Simulation summary

[PBE] SnZr2CGe2 (space group I-4m2): density of electronic states g(E) within roughly 0.2 eV on either side of the Fermi level = 0.423 states/eV per atom
[PBE] MoSb (space group P6̄m2, #187): density of electronic states g(E) within roughly 0.2 eV on either side of the Fermi level = 0.496 states/eV per atom, ⟨vF⟩ = 5.114 10⁵ m/s, G_VRH = 73.43 GPa, isotropic Young's modulus in the Voigt–Reuss–Hill (VRH) scheme = 187.7 GPa, second-order elastic constant C11 = 186.4 GPa, second-order elastic constant C12 = 84.40 GPa
[r2SCAN] L12 Pd₃Fe: density of electronic states g(E) within roughly 0.2 eV on either side of the Fermi level = 0.617 states/eV per atom, ⟨vF⟩ = 3.882 10⁵ m/s, DOS spin polarization near EF = -48.91 %, largest local spin magnetic moment μ_spin = 3.506 Bohr magnetons; vs expt.: ordered moment = 2.73 μB (Cu3Au type, for Fe, 300 K, neutron diffraction and magnetization)
[PBE] Pb₄SiC₃ (space group P3m1, #156), at 6 GPa: density of electronic states g(E) within roughly 0.2 eV on either side of the Fermi level = 0.296 states/eV per atom
[PBE] Ti₂TaMoSi₄ (space group Pmm2, #25), -0.75% biaxial strain in the (001) plane: density of electronic states g(E) within roughly 0.2 eV on either side of the Fermi level = 0.453 states/eV per atom
[PW91] LiCa₂GaO₄ (space group P4/mmm, #123): density of electronic states g(E) within roughly 0.2 eV on either side of the Fermi level = 0.207 states/eV per atom
[LDA] ordered Sn₀.₄Si₀.₆ (space group Imm2, #44), -0.5% biaxial strain in the (100) plane: density of electronic states g(E) within roughly 0.2 eV on either side of the Fermi level = 0.042 states/eV per atom, energy relative to the unstrained structure = 0.494 meV/atom, mean in-plane stress (negative in compression) = -0.729 GPa
[PBE] ordered Hf₀.₂Zr₀.₈N (space group R3̄m, #166), +1% biaxial strain in the (0001) plane: density of electronic states g(E) within roughly 0.2 eV on either side of the Fermi level = 0.346 states/eV per atom, energy relative to the unstrained structure = 3.049 meV/atom, mean in-plane stress (negative in compression) = 4.170 GPa
[r2SCAN] MoAl (space group Cmmm, #65), +3% uniaxial strain along [100]: density of electronic states g(E) within roughly 0.2 eV on either side of the Fermi level = 0.576 states/eV per atom, uniaxial stress (tension positive) = 5.042 GPa
[revTPSS] TiCoMoAl (space group F4̄3m, #216), on the lattice of TiWMoAl: density of electronic states g(E) within roughly 0.2 eV on either side of the Fermi level = 0.949 states/eV per atom, DOS spin polarization near EF = -8.50 %, largest local spin magnetic moment μ_spin = 1.625 Bohr magnetons
[BLYP] LiNiP (space group P4/nmm, #129), on the lattice of LiBeP: density of electronic states g(E) within roughly 0.2 eV on either side of the Fermi level = 0.751 states/eV per atom
[PBE] TaRuRhCo (space group Pmmm, #47), +1.5% uniaxial strain along [010]: density of electronic states g(E) within roughly 0.2 eV on either side of the Fermi level = 0.901 states/eV per atom, ⟨vF⟩ = 3.796 10⁵ m/s